Cs2RbBiH6 (space group Fm-3m) / PET-MAD-S 1.6 (machine-learned potential) / polycrystalline longitudinal elastic wave velocity vl 2.649 km s⁻¹ / polycrystalline shear wave velocity 1.533 km s⁻¹ / Debye temperature from elastic constants 177.7 K
trigonal HfPI (space group P3m1) / PET-MAD-S 1.6+D3(BJ) (machine-learned potential) (remark: without LO-TO splitting) / top zone-centre optical mode 300 cm⁻¹